Simulation summary

* amorphous InGaZnO₄ with a low mass density of 5.24 g cm⁻³, O atom (bonded to 1 In and 2 Ga at 1.85 to 2.14 Å), defect-free, quenched sample 7: r2SCAN meta-GGA (remark: such values missed their lab check; a learned potential made the glass) ¹⁷O QCC (C_Q) 5.71 MHz, EFG tensor asymmetry 0.36